Calculated properties

zinc-blende Si₀.₅Ge₀.₅ (space group F-43m), mercury-on-silicon substitution (HgSi), an ordered alloy, charge +1, spin 3/2, about Td symmetry, nucleus: Si with 4 Ge at 2.40 Å, 6.8 Å from the atom with the most spin, mean of 12 alike, the lower in isotropic coupling's size of 2 such
functional: HSE06
remark: the ground state is unsure; probably depends on the cell's size; sensitive to the k-mesh; the isotropic part lacks core polarization
isotropic part of the ²⁹Si hyperfine tensor: 0.37 MHz
b(²⁹Si) (A∥ = a + 2b): -0.13 MHz